DFT results

| compound | symmetry | system | theory | remark | result |
|---|---|---|---|---|---|
| AgIn | C2/m | -1.5% biaxial strain in the (001) plane | r²SCAN+SOC | doubtful | energy relative to the unstrained structure 2.920 meV per atom |
| ZnSn2GeO4 | No. 8 | (100) in-plane biaxial strain of +2.4%, no out-of-plane cell relaxation | DFT-PBE | - | energy relative to the unstrained structure 6.312 meV per atom; average in-plane stress (tensile positive) 2.513 GPa |